Ru(hcp)(0001) / a-TiO, about 4 Å, melt-quenched / Ru(hcp)(0001), the lowest in energy of 3 small samples, listed from the bottom up, close-packed rows parallel
functional: r2SCAN meta-GGA
remark: this method missed its lab check; a learned potential made the glass
rigid W_sep at the weakest rigid cut: 3.34 J/m²
relaxed work of separation at the weakest rigid cut: 1.50 J/m²
rigid work of separation between the lower Ru and the TiO: 4.25 J/m²
rigid W_sep between the TiO and the upper Ru: 4.37 J/m²

fcc Ir(111) / melt-quenched TaN (≈ 15 Å) / fcc Ir(111) trilayer, mean of 3 small samples, listed from the bottom up, close-packed rows parallel, the two leads twinned
functional: r2SCAN meta-GGA
remark: this method missed its lab check; a learned potential made the glass
rigid W_sep at the weakest rigid cut: 3.83 J/m²
relaxed work of separation at the weakest rigid cut: 3.59 J/m²

fcc Cu(111) / melt-quenched TaN (≈ 10 Å) / fcc Cu(111) trilayer, the lowest in energy of 3 small samples, listed from the bottom up, close-packed rows parallel, the two leads aligned
functional: r2SCAN meta-GGA
remark: this method missed its lab check; a learned potential made the glass
rigid W_sep at the weakest rigid cut: 2.69 J/m²
relaxed work of separation at the weakest rigid cut: 2.09 J/m²
rigid work of separation between the lower Cu and the TaN: 3.73 J/m²
rigid W_sep between the TaN and the upper Cu: 2.69 J/m²

the bcc Mo(110) / about 10 Å of melt-quenched Ta2ON / bcc Mo(110) junction, the lowest in energy of 3 small samples, listed from the bottom up, close-packed rows parallel
functional: RPBE
remark: the same calculation in r2SCAN missed its lab check; a learned potential made the glass; the film is partly ordered
rigid W_sep at the weakest rigid cut: 3.12 J/m²
relaxed work of separation at the weakest rigid cut: 0.92 J/m²
rigid work of separation between the lower Mo and the Ta2ON: 5.19 J/m²
rigid W_sep between the Ta2ON and the upper Mo: 4.64 J/m²

fcc Ir(111) / melt-quenched TiN (≈ 10 Å) / fcc Ir(111) trilayer, the lowest in energy of 3 small samples, listed from the bottom up, close-packed rows parallel, the two leads aligned
functional: r2SCAN meta-GGA
remark: this method missed its lab check; a learned potential made the glass; the film is partly ordered
rigid W_sep at the weakest rigid cut: 4.12 J/m²
relaxed work of separation at the weakest rigid cut: 3.85 J/m²
rigid work of separation between the lower Ir and the TiN: 4.54 J/m²
rigid W_sep between the TiN and the upper Ir: 5.11 J/m²

carbon (P6_3/mmc, no. 194), cleavage along the (10-10) plane, graphitic structure, a cut that shares one atomic plane's atoms between the two sides
functional: r2SCAN+rVV10
remark: not checked against measurements; r2SCAN probably overstates the clean faces' magnetism; this cut was chosen for its relaxed work, and a flat one may break fewer bonds
unrelaxed cleavage energy (total for both faces): 11.85 J/m²
ideal cleavage strength (rigid separation): 112.6 GPa
crack opening at the maximum of the traction–separation curve: 0.45 Å
unrelaxed cleavage energy per broken bond: 6.05 eV

the C11b MoSi2(110) / about 5 Å of melt-quenched TaN / C11b MoSi2(110) junction, the lowest in energy of 3 small samples, listed from the bottom up, close-packed rows parallel
functional: r2SCAN meta-GGA
remark: this method missed its lab check; a learned potential made the glass; it has moments that may be an artifact
rigid W_sep at the weakest rigid cut: 3.74 J/m²
relaxed work of separation at the weakest rigid cut: 2.24 J/m²
rigid work of separation (between the lower MoSi2 and the TaN): 4.35 J/m²
rigid work of separation (between the TaN and the upper MoSi2): 3.74 J/m²

fcc Cu(111) / melt-quenched TiN (≈ 5 Å) / fcc Cu(111) trilayer, the lowest in energy of 3 small samples, listed from the bottom up, close-packed rows parallel, the two leads aligned
functional: DFT (PBEsol)
remark: the same calculation in r2SCAN missed its lab check; a learned potential made the glass; the film has reacted with the leads
rigid W_sep at the weakest rigid cut: 1.89 J/m²
relaxed work of separation at the weakest rigid cut: 1.52 J/m²
rigid work of separation between the lower Cu and the TiN: 2.87 J/m²
rigid W_sep between the TiN and the upper Cu: 1.89 J/m²

bcc Mo(110) / about 10 Å of melt-quenched TaN / fcc Cu(111) junction, the lowest in energy of 3 small samples, listed from the bottom up, matched at 11:14 surface cells, strained by up to 1.7%, each crystal's close-packed rows turned from the last one's by 4°
functional: RPBE
remark: the same calculation in r2SCAN missed its lab check; a learned potential made the glass
rigid W_sep at the weakest rigid cut: 2.06 J/m²
relaxed work of separation at the weakest rigid cut: 1.94 J/m²
rigid work of separation between the lower Mo and the TaN: 4.53 J/m²
rigid W_sep between the TaN and the upper Cu: 2.67 J/m²

gallium sesquioxide (C2/m, no. 12), cleavage along the (001) plane, β-gallia-type structure, axes b < c < a, β = 104°, cut between atomic planes 0.71 Å apart, with O outermost on both sides
functional: r2SCAN+rVV10 on r2SCAN geometries
remark: not checked against measurements
unrelaxed cleavage energy (total for both faces): 5.27 J/m²
maximum traction under rigid separation (estimated at the r2SCAN peak-traction opening): 35.8 GPa

hcp Ru(0001) / about 10 Å of melt-quenched Ta / hcp Ru(0001) junction, the lowest in energy of 3 small samples, listed from the bottom up, close-packed rows parallel
functional: RPBE
remark: the same calculation in r2SCAN missed its lab check; a learned potential made the glass
rigid W_sep at the weakest rigid cut: 4.35 J/m²
rigid work of separation (between the lower Ru and the Ta): 4.93 J/m²
rigid work of separation (between the Ta and the upper Ru): 4.89 J/m²

bcc W(110)/melt-quenched Ta2N/bcc W(110) junction with a Ta2N thickness of about 10 Å, the lowest in energy of 3 small samples, listed from the bottom up, close-packed rows parallel
functional: DFT (PBEsol)
remark: the same calculation in r2SCAN missed its lab check; a learned potential made the glass; the film is partly ordered
rigid W_sep at the weakest rigid cut: 5.49 J/m²
relaxed work of separation at the weakest rigid cut: 4.22 J/m²
rigid work of separation between the lower W and the Ta2N: 6.37 J/m²
rigid W_sep between the Ta2N and the upper W: 6.03 J/m²

Ru(hcp)(0001) / a-Ta2ON, about 10 Å, melt-quenched / Ru(hcp)(0001), the lowest in energy of 3 small samples, listed from the bottom up, close-packed rows parallel
functional: RPBE
remark: the same calculation in r2SCAN missed its lab check; a learned potential made the glass
rigid W_sep at the weakest rigid cut: 2.61 J/m²
relaxed work of separation at the weakest rigid cut: 1.38 J/m²
rigid work of separation between the lower Ru and the Ta2ON: 5.51 J/m²
rigid W_sep between the Ta2ON and the upper Ru: 5.02 J/m²

the MnP-type NiSi(010) / about 5 Å of melt-quenched TiN / MnP-type NiSi(010) junction, the lowest in energy of 3 small samples, listed from the bottom up, close-packed rows parallel
functional: DFT (PBEsol)
remark: the same calculation in r2SCAN missed its lab check; a learned potential made the glass; the film has reacted with the leads
rigid W_sep at the weakest rigid cut: 3.46 J/m²
relaxed work of separation at the weakest rigid cut: 2.12 J/m²
rigid work of separation (between the lower NiSi and the TiN): 3.54 J/m²
rigid work of separation (between the TiN and the upper NiSi): 3.46 J/m²

the bcc Mo(110) / about 7 Å of melt-quenched MoO2 / fcc Rh(111) junction, mean of 3 small samples, listed from the bottom up, matched at 14:15 surface cells, strained by up to 1.7%, each crystal's close-packed rows turned from the last one's by 11°
functional: r2SCAN meta-GGA
remark: this method missed its lab check; a learned potential made the glass
rigid W_sep at the weakest rigid cut: 2.32 J/m²
relaxed work of separation at the weakest rigid cut: 0.877 J/m²

the hcp Ru(0001) / about 10 Å of melt-quenched TaN / hcp Ru(0001) junction, the lowest in energy of 3 small samples, listed from the bottom up, close-packed rows parallel
functional: DFT (PBEsol)
remark: the same calculation in r2SCAN missed its lab check; a learned potential made the glass
rigid W_sep at the weakest rigid cut: 4.86 J/m²
relaxed work of separation at the weakest rigid cut: 3.47 J/m²
rigid work of separation between the lower Ru and the TaN: 4.98 J/m²
rigid W_sep between the TaN and the upper Ru: 5.82 J/m²